Computed values

formula; space group; system; theory; remark; result
L12 AlCu₃; -; dilute-limit P incorporation; DFT (r2SCAN); it replaces Al; "enthalpy of solution at saturation 1.28 eV; relaxation volume ΔV_rel -1.3 Å³ per solute atom"
MgBeSn2P4; I-4; Li on Be's site, in the growth that favours it most; r²SCAN with HSE06 band edges; -; defect formation energy with E_F halfway between the VBM and CBM 0.66 eV
alpha-MgSO₄; -; Mg vacancy (V_Mg), in the growth that favours it most; r²SCAN with HSE06 band edges; further charges may be stable; defect formation energy with E_F halfway between the VBM and CBM -0.58 eV
CsCN₃O₆(001) surface; P2₁/c; top layer O (out of NO), then N (out of NO), O, NO, O, CsC, O, N, 2 O, N, O, CsC, O, NO, O, NO, NO and O; DFT (r2SCAN); -; shift of the outer O atoms toward the vacuum, relative to the slab midplane -0.13 Å